DFT results

Formula, Symmetry, System, Theory, Remark, Result
KThCuS3, Cmcm, -, PBEsol, doubtful, directionally averaged hole effective mass (harmonic mean) 0.930 m0
Sb2SeTe2, -, "two-dimensional structure, +1.5% biaxial strain in its plane", PBEsol, -, strain energy 2.956 meV per atom; mean normal membrane stress (tension positive) 1.199 N/m
ZnGe4S5, I4/mmm, at 4 GPa, PBEsol, -, ΔV/V -5.232 %
monoclinic ordered MnSe0.5Te0.5, Cm, -, PBEsol, -, total magnetic moment per atom 0.00 μB/atom
cubic OSZr, F-43m, -, LDA, -, calculated min. direct gap 1.435 eV
MoS2Se2W, -, "two-dimensional structure, +1.6% biaxial strain in its plane", Stillinger-Weber (force field), -, lowest zone-centre optic mode frequency (negative when imaginary) 74.15 cm-1
GeSiO4, P21, at 4 GPa, LDA, -, average electron effective mass 0.50 m0
orthorhombic O8Ti2WZr, Pmmm, -, r²SCAN, doubtful, electronic density of states near the Fermi level (within about 0.4 eV) 0.424 states/eV per atom